Calculated properties

## Sc4Ni3PtPd4Zn2Cd2 [Fmm2]
SG4 results
density of states within about 0.4 eV of the Fermi level: 0.543 states/eV per atom

## Ti2CoCuAl4 [R-3m]
HSE06 results
density of states within about 0.4 eV of the Fermi level: 0.521 states/eV per atom

## NiAgAl2 [P4/mmm]
PBEsol results
density of states within about 0.4 eV of the Fermi level: 0.274 states/eV per atom

## CaMg3Bi3 [R-3], O_i^{0}, calculated in a cell of 28 atoms
PBEsol results
density of states within about 0.4 eV of the Fermi level: 0.316 states/eV per atom

## LaNi2Si2 [P4/nmm]
HSE06 results
density of states within about 0.4 eV of the Fermi level: 0.462 states/eV per atom

## FeNi9Zn2 [P4/mmm], Fe_Zn^{0}, calculated in a cell of 48 atoms
PBEsol results
density of states within about 0.4 eV of the Fermi level: 0.979 states/eV per atom
spin polarisation near the Fermi level: -35.98 %
net spin moment of the cell: 28.95 μB
largest spin moment on one atom: 2.716 μB

## Y2BiO2 [I4/mmm], Sn substituting for Bi, 1 in 5
vdW-DF3-opt2 results
density of states within about 0.4 eV of the Fermi level: 0.158 states/eV per atom

## YZnRhGe2 [I-4m2]
PBEsol results
density of states within about 0.4 eV of the Fermi level: 0.425 states/eV per atom

## Mn3Co [P4/mmm]
r2SCAN results
remark: doubtful
density of states within about 0.4 eV of the Fermi level: 0.432 states/eV per atom
spin polarisation near the Fermi level: 13.74 %
largest spin moment on one atom: 3.733 μB

## ZrCuGa [Pnma]
HISS results
density of states within about 0.4 eV of the Fermi level: 0.486 states/eV per atom

## LuCrO4 [I41/amd]
OFR2 results
density of states within about 0.4 eV of the Fermi level: 0.375 states/eV per atom
spin polarisation near the Fermi level: 98.42 %
largest spin moment on one atom: 0.922 μB

## Ca3LaPt8 [P3m1], V_Pt^{0} (site 1 of 4), calculated in a cell of 36 atoms
MGGAC results
density of states within about 0.4 eV of the Fermi level: 0.493 states/eV per atom

## niobium diselenide [Cm]
r²SCAN+D3(BJ) results
density of states within about 0.4 eV of the Fermi level: 0.713 states/eV per atom

## Ca2MgGa3Al4 [P-4m2]
HSE06 results
density of states within about 0.4 eV of the Fermi level: 0.220 states/eV per atom

## Ag2TeS [Cmc21], neutral H interstitial, 32-atom cell
MVS results
density of states within about 0.4 eV of the Fermi level: 0.172 states/eV per atom

## Y3GeTe2 [C2/m], P substituting for Te (site 1 of 3), 1 in 12
HSE06 results
density of states within about 0.4 eV of the Fermi level: 0.255 states/eV per atom

## ZrTi2NbN4 [P4mm], Hf_Ti (site 1 of 2), site fraction 1/8
r²SCAN-L results
density of states within about 0.4 eV of the Fermi level: 0.448 states/eV per atom

## Zr3Ru4Ga [R-3m], neutral Ga-on-Ru antisite (14-fold site), 32-atom cell
OFR2 results
density of states within about 0.4 eV of the Fermi level: 0.350 states/eV per atom

## SrCu7O12 [Im-3]
HSEsol results
density of states within about 0.4 eV of the Fermi level: 0.212 states/eV per atom

## Cu5AgAl9 [C2]
r2SCAN results
density of states within about 0.4 eV of the Fermi level: 0.291 states/eV per atom
energy of mixing from Ag2Al3 and Cu2Al3 in the Immm structure: 12.81 meV/atom

## Fe6GaGe [P4/mmm]
TASK results
density of states within about 0.4 eV of the Fermi level: 0.537 states/eV per atom
spin polarisation near the Fermi level: -31.61 %
largest spin moment on one atom: 2.755 μB

## YSc2Zn [P4/mmm]
r2SCAN results
density of states within about 0.4 eV of the Fermi level: 1.160 states/eV per atom

## Zr6CO [R32], V_Zr^{0} (next to 2 C), calculated in a cell of 32 atoms
r2SCAN results
density of states within about 0.4 eV of the Fermi level: 0.769 states/eV per atom

## SrAu4Sb [F-43m], Sb_Au^{0}, calculated in a cell of 24 atoms
PBEsol results
density of states within about 0.4 eV of the Fermi level: 0.265 states/eV per atom

## PtV2Te6, As_Te (next to 1 Pt and 2 V) in a sheet, site fraction 1/18
r2SCAN results
density of states within about 0.4 eV of the Fermi level: 0.454 states/eV per atom
spin polarisation near the Fermi level: 31.01 %
largest spin moment on one atom: 1.859 μB

## Ti6VSb2 [P-62m], Pb_Sb, site fraction 1/6
HSE06 results
density of states within about 0.4 eV of the Fermi level: 0.680 states/eV per atom

## BaMg2AgIn [I4mm], Zn_Ag, doped with 20% zinc
HSE06 results
density of states within about 0.4 eV of the Fermi level: 0.527 states/eV per atom

## Zr3O [R-3c], Pb_Zr, site fraction 1/24
r2SCAN results
density of states within about 0.4 eV of the Fermi level: 0.576 states/eV per atom

## Ba2UCoO6 [Fm-3m]
PBEsol+SOC results
remark: doubtful
density of states within about 0.4 eV of the Fermi level: 0.511 states/eV per atom

## ScCu2Al3 [P6/mmm]
r2SCAN results
density of states within about 0.4 eV of the Fermi level: 0.279 states/eV per atom

## Bi3Se4 [R-3m], S_Se (6-fold site), site fraction 1/16
HSE06+D3(BJ) results
density of states within about 0.4 eV of the Fermi level: 0.303 states/eV per atom

## Mg3Ir2PtIn3 [P-62m], V_Mg^{0}, calculated in a cell of 27 atoms
OFR2 results
density of states within about 0.4 eV of the Fermi level: 0.454 states/eV per atom